DFT results

At the DFT (PBEsol) level, a neutral vacant N site in ordered Hf0.5Zr0.5N (P-6m2) (36-atom supercell, referenced to the pure elements) shows a formation energy of 3.68 eV.
At the rev-vdW-DF2 level, a neutral Ru-on-Pt antisite in Ru3Pt (Imm2) (36-atom supercell, Ru-rich conditions) (remark: doubtful: it includes the strain energy of another functional's geometry) shows a formation energy of -0.23 eV.
At the DFT (PBE) level, a neutral vacant S site (site 2 of 2) in LiHS (Pmc21) (24-atom supercell, referenced to the pure elements) (remark: doubtful: it includes the strain energy of another functional's geometry) shows a formation energy of 2.23 eV.
At the MACE-MPA-0+D3(BJ) (machine-learned potential) level, a neutral Sn interstitial in SnPtS2Se2 (P3m1) (24-atom cell, from the pure elements) shows a formation energy of 0.11 eV.